Mo [Im-3m], free-standing 2.37 nm thick (100) film, 15 atomic layers, 300 K, current along [001] by PBEsol + non-self-consistent spin-orbit coupling on rescaled r2SCAN geometries (remark: not checked against measurements) → width-normalised Sharvin conductance G_Sh/W 24.3 G₀/nm, ballistic conductance normalised to cross-sectional area 0.801 ×10¹⁵ S/m², ballistic conductance per unit area relative to bulk 0.619, bulk-normalized conductivity (CRTA, same τ as bulk) 0.399
hexagonal Os [P6_3/mmc], freestanding 0.71-nm-thick (10-10)-oriented thin film, 6-atomic-layer slab, Os termination on both sides, each cut 0.79 Å above the adjacent layer, 300 K, current ∥ [0001] by RPBE on rescaled r2SCAN geometries (remark: not checked against measurements; functionals differ widely on its moments) → Sharvin conductance per width G_Sh/W at a Fermi-level offset of -0.2 eV 10.9 G₀/nm, Sharvin conductance per width G_Sh/W at a Fermi-level offset of -0.1 eV 12.1 G₀/nm, Sharvin conductance per width G_Sh/W at a Fermi-level offset of +0.1 eV 11.4 G₀/nm, Sharvin conductance per width G_Sh/W at a Fermi-level offset of +0.2 eV 10.6 G₀/nm
Au [Fm-3m], free-standing 3.06 nm thick (110) film, 21 atomic layers, 300 K, current along [1-10] by DFT (r2SCAN) (remark: not checked against measurements) → Sharvin conductance per width G_Sh/W at a Fermi-level offset of -0.2 eV 34.6 G₀/nm, Sharvin conductance per width G_Sh/W at a Fermi-level offset of -0.1 eV 35.4 G₀/nm, Sharvin conductance per width G_Sh/W at a Fermi-level offset of +0.1 eV 36.3 G₀/nm, Sharvin conductance per width G_Sh/W at a Fermi-level offset of +0.2 eV 36.3 G₀/nm
tetragonal MoSi2 [I4/mmm], freestanding 0.59-nm-thick (101)-oriented thin film, atomic layers: 6, termination: Si on Mo (both surfaces), as-cut outer layer spacing: 0.99 Å, adsorbate: Cl (ordered, top surface), coverage: 7.4 atoms/nm², temperature: 300 K, current direction: [1-1-1] by DFT (r2SCAN) (remark: not checked against measurements; the adsorbed atoms are so close that they probably repel and overlap) → Sharvin conductance per width G_Sh/W at a Fermi-level offset of -0.2 eV 2.23 G₀/nm, Sharvin conductance per width G_Sh/W at a Fermi-level offset of -0.1 eV 2.59 G₀/nm, Sharvin conductance per width G_Sh/W at a Fermi-level offset of +0.1 eV 2.70 G₀/nm, Sharvin conductance per width G_Sh/W at a Fermi-level offset of +0.2 eV 2.45 G₀/nm
tetragonal TaP [I4_1md], freestanding 2.28-nm-thick (001)-oriented thin film, asymmetric slab of 16 atomic layers, Ta-terminated top surface, 300 K, transport along the higher-conductivity in-plane <100> direction by RPBE on rescaled r2SCAN geometries (remark: not checked against measurements; functionals differ widely on its moments) → width-normalised Sharvin conductance G_Sh/W 8.68 G₀/nm, ballistic conductance normalised to cross-sectional area 0.293 ×10¹⁵ S/m², ballistic conductance per unit area relative to bulk 5.81, bulk-normalized conductivity (CRTA, same τ as bulk) 4.54, relative contribution of the majority spin channel to the total ballistic conductance 53 %
cubic Ir [Fm-3m], freestanding 1.78-nm-thick (111)-oriented thin film, 8-atomic-layer slab, ordered H adsorption on the top side at a coverage of 7.8 × 10¹⁴ atoms/cm², conduction along [10-1] at 300 K by DFT (r2SCAN) (remark: not checked against measurements) → Sharvin conductance per width G_Sh/W at a Fermi-level offset of -0.2 eV 33.4 G₀/nm, Sharvin conductance per width G_Sh/W at a Fermi-level offset of -0.1 eV 32.9 G₀/nm, Sharvin conductance per width G_Sh/W at a Fermi-level offset of +0.1 eV 31.4 G₀/nm, Sharvin conductance per width G_Sh/W at a Fermi-level offset of +0.2 eV 33.6 G₀/nm
cubic Rh [Fm-3m], freestanding 1.32-nm-thick (111)-oriented thin film, 6-monolayer film, J ∥ [10-1], 300 K by PBEsol + non-self-consistent spin-orbit coupling on rescaled r2SCAN geometries (remark: not checked against measurements; functionals differ widely on its moments) → Sharvin conductance per width G_Sh/W at a Fermi-level offset of -0.2 eV 34.1 G₀/nm, Sharvin conductance per width G_Sh/W at a Fermi-level offset of -0.1 eV 33.5 G₀/nm, Sharvin conductance per width G_Sh/W at a Fermi-level offset of +0.1 eV 30.6 G₀/nm, Sharvin conductance per width G_Sh/W at a Fermi-level offset of +0.2 eV 29.7 G₀/nm
cubic Al3Sc [Pm-3m], freestanding 0.72-nm-thick (110)-oriented thin film, 5 atomic layers thick, Al-terminated top and bottom, top side covered with 4.2 ordered F adatoms per nm², current in the [1-10] direction at 300 K by PBEsol on rescaled r2SCAN geometries (remark: not checked against measurements) → width-normalised Sharvin conductance G_Sh/W 5.14 G₀/nm, ballistic conductance normalised to cross-sectional area 0.553 ×10¹⁵ S/m², ballistic conductance per unit area relative to bulk 0.960, bulk-normalized conductivity (CRTA, same τ as bulk) 0.604, fraction of the adsorbate-free film's ballistic conductance along the same lattice direction 0.839
cubic W [Im-3m], freestanding 0.22-nm-thick (110)-oriented thin film, 1 monolayer, 300 K, transport along [001] by DFT (r2SCAN) (remark: not checked against measurements) → Sharvin conductance per width G_Sh/W at a Fermi-level offset of -0.2 eV 9.49 G₀/nm, Sharvin conductance per width G_Sh/W at a Fermi-level offset of -0.1 eV 9.53 G₀/nm, Sharvin conductance per width G_Sh/W at a Fermi-level offset of +0.1 eV 9.24 G₀/nm, Sharvin conductance per width G_Sh/W at a Fermi-level offset of +0.2 eV 9.18 G₀/nm
Ta [Im-3m], free-standing 1.17 nm thick (110) film, 5 atomic layers, 300 K, current along [001] by PBEsol on rescaled r2SCAN geometries (remark: not checked against measurements) → width-normalised Sharvin conductance G_Sh/W 25.1 G₀/nm, ballistic conductance normalised to cross-sectional area 1.68 ×10¹⁵ S/m², ballistic conductance per unit area relative to bulk 0.906, bulk-normalized conductivity (CRTA, same τ as bulk) 0.792
tetragonal WSi2 [I4/mmm], freestanding 0.68-nm-thick (110)-oriented thin film, 3-monolayer film, J ∥ [1-1-1], 300 K by PBEsol + non-self-consistent spin-orbit coupling on rescaled r2SCAN geometries (remark: not checked against measurements) → width-normalised Sharvin conductance G_Sh/W 6.79 G₀/nm, ballistic conductance normalised to cross-sectional area 0.773 ×10¹⁵ S/m², ballistic conductance per unit area relative to bulk 4.72, bulk-normalized conductivity (CRTA, same τ as bulk) 2.28
WC [P-6m2], free-standing 0.99 nm thick (0001) film, 7 atomic layers, both faces W-terminated, 300 K, current along [1-100] by DFT (r2SCAN) (remark: not checked against measurements) → width-normalised Sharvin conductance G_Sh/W 5.99 G₀/nm, ballistic conductance normalised to cross-sectional area 0.467 ×10¹⁵ S/m², ballistic conductance per unit area relative to bulk 1.77, bulk-normalized conductivity (CRTA, same τ as bulk) 1.71
orthorhombic TiSi [Pnma], freestanding 1.09-nm-thick (010)-oriented thin film, 6-monolayer film, J ∥ [001], 300 K by PBEsol on rescaled r2SCAN geometries (remark: not checked against measurements) → width-normalised Sharvin conductance G_Sh/W 4.01 G₀/nm, ballistic conductance normalised to cross-sectional area 0.287 ×10¹⁵ S/m², ballistic conductance per unit area relative to bulk 1.17, bulk-normalized conductivity (CRTA, same τ as bulk) 0.623
cubic NiAl [Pm-3m], freestanding 1.29-nm-thick (100)-oriented thin film, 9 atomic layers, Al-terminated on both sides, T = 300 K, transport along [010] by PBEsol on rescaled r2SCAN geometries (remark: not checked against measurements) → Sharvin conductance per width G_Sh/W at a Fermi-level offset of -0.2 eV 17.2 G₀/nm, Sharvin conductance per width G_Sh/W at a Fermi-level offset of -0.1 eV 16.0 G₀/nm, Sharvin conductance per width G_Sh/W at a Fermi-level offset of +0.1 eV 16.9 G₀/nm, Sharvin conductance per width G_Sh/W at a Fermi-level offset of +0.2 eV 17.5 G₀/nm
Cu [Fm-3m], free-standing 5.06 nm thick (110) film, 40 atomic layers, 300 K, current along [001] by RPBE on rescaled r2SCAN geometries (remark: not checked against measurements) → width-normalised Sharvin conductance G_Sh/W 62.4 G₀/nm, ballistic conductance normalised to cross-sectional area 0.931 ×10¹⁵ S/m², ballistic conductance per unit area relative to bulk 0.886, bulk-normalized conductivity (CRTA, same τ as bulk) 0.801
cubic CoAl [Pm-3m], freestanding 0.8-nm-thick (110)-oriented thin film, 4-atomic-layer slab, ordered Cl adsorption on the top side at a coverage of 8.9 × 10¹⁴ atoms/cm², conduction along [001] at 300 K by r2SCAN on rescaled PBEsol geometries (remark: not checked against measurements; the adsorbed atoms are so close that they probably repel and overlap) → width-normalised Sharvin conductance G_Sh/W 9.24 G₀/nm, ballistic conductance normalised to cross-sectional area 0.897 ×10¹⁵ S/m², ballistic conductance per unit area relative to bulk 2.16, bulk-normalized conductivity (CRTA, same τ as bulk) 1.46, fraction of the adsorbate-free film's ballistic conductance along the same lattice direction 1.02
hexagonal TaN [P-6m2], freestanding 1.78-nm-thick (10-10)-oriented thin film, 14 atomic layers thick, inequivalent surfaces, Ta termination on top, current in the [0001] direction at 300 K by PBEsol + non-self-consistent spin-orbit coupling on rescaled r2SCAN geometries (remark: not checked against measurements) → Sharvin conductance per width G_Sh/W at a Fermi-level offset of -0.2 eV 9.37 G₀/nm, Sharvin conductance per width G_Sh/W at a Fermi-level offset of -0.1 eV 9.33 G₀/nm, Sharvin conductance per width G_Sh/W at a Fermi-level offset of +0.1 eV 5.35 G₀/nm, Sharvin conductance per width G_Sh/W at a Fermi-level offset of +0.2 eV 4.49 G₀/nm
MoP [P-6m2], free-standing 3.08 nm thick (10-10) film, 22 atomic layers, unlike faces with the top one P-terminated, 300 K, current along [0001] by PBEsol on rescaled r2SCAN geometries (remark: not checked against measurements) → width-normalised Sharvin conductance G_Sh/W 23.0 G₀/nm, ballistic conductance normalised to cross-sectional area 0.582 ×10¹⁵ S/m², ballistic conductance per unit area relative to bulk 0.767, bulk-normalized conductivity (CRTA, same τ as bulk) 0.568
cubic CoSi [P2_13], freestanding 1.24-nm-thick (110)-oriented thin film, 24 atomic planes, top and bottom surfaces Si-terminated, each truncated 0.58 Å outside the adjacent Co/Si plane, at 300 K with current in the [1-10] direction by PBEsol on rescaled r2SCAN geometries (remark: not checked against measurements; functionals differ widely on its moments) → width-normalised Sharvin conductance G_Sh/W 4.32 G₀/nm, ballistic conductance normalised to cross-sectional area 0.270 ×10¹⁵ S/m², ballistic conductance per unit area relative to bulk 3.55, bulk-normalized conductivity (CRTA, same τ as bulk) 2.81, relative contribution of the majority spin channel to the total ballistic conductance 61 %
TaAs [I41md], free-standing 1.21 nm thick (100) film, 7 atomic layers, 300 K, current along [010] by DFT (r2SCAN) (remark: not checked against measurements; magnetic here, unlike the bulk, perhaps spuriously; functionals differ widely on its moments) → width-normalised Sharvin conductance G_Sh/W 2.68 G₀/nm, ballistic conductance normalised to cross-sectional area 0.172 ×10¹⁵ S/m², ballistic conductance per unit area relative to bulk 4.22, bulk-normalized conductivity (CRTA, same τ as bulk) 2.42, relative contribution of the majority spin channel to the total ballistic conductance 57 %
cubic RhAl [Pm-3m], freestanding 1.89-nm-thick (110)-oriented thin film, 9-monolayer film, J ∥ [001], 300 K by PBEsol on rescaled r2SCAN geometries (remark: not checked against measurements) → width-normalised Sharvin conductance G_Sh/W 13.2 G₀/nm, ballistic conductance normalised to cross-sectional area 0.541 ×10¹⁵ S/m², ballistic conductance per unit area relative to bulk 1.12, bulk-normalized conductivity (CRTA, same τ as bulk) 0.911
hexagonal Pd2Si [P-62m], freestanding 0.56-nm-thick (10-10)-oriented thin film, 7 atomic planes, Pd termination top and bottom, bulk-truncated d_12(Pd–Si) = 0.34 Å, 300 K, I ∥ [0001] by DFT (r2SCAN) (remark: not checked against measurements) → width-normalised Sharvin conductance G_Sh/W 3.01 G₀/nm, ballistic conductance normalised to cross-sectional area 0.416 ×10¹⁵ S/m², ballistic conductance per unit area relative to bulk 0.886, bulk-normalized conductivity (CRTA, same τ as bulk) 0.531
cubic Ag [Fm-3m], freestanding 3.05-nm-thick (110)-oriented thin film, 21-monolayer film, J ∥ [1-10], 300 K by DFT (r2SCAN) (remark: not checked against measurements) → width-normalised Sharvin conductance G_Sh/W 36.1 G₀/nm, ballistic conductance normalised to cross-sectional area 0.918 ×10¹⁵ S/m², ballistic conductance per unit area relative to bulk 1.01, bulk-normalized conductivity (CRTA, same τ as bulk) 0.985
orthorhombic TiSi2 [Fddd], freestanding 0.64-nm-thick (001)-oriented thin film, axes chosen so that a < b < c, 3-atomic-layer slab, ordered fluorine overlayer on the upper surface, coverage 5.1 atoms nm⁻², 300 K, current in the [1-10] direction by RPBE on rescaled r2SCAN geometries (remark: not checked against measurements; functionals differ widely on its moments) → Sharvin conductance per width G_Sh/W at a Fermi-level offset of -0.2 eV 3.04 G₀/nm, Sharvin conductance per width G_Sh/W at a Fermi-level offset of -0.1 eV 3.15 G₀/nm, Sharvin conductance per width G_Sh/W at a Fermi-level offset of +0.1 eV 4.23 G₀/nm, Sharvin conductance per width G_Sh/W at a Fermi-level offset of +0.2 eV 4.70 G₀/nm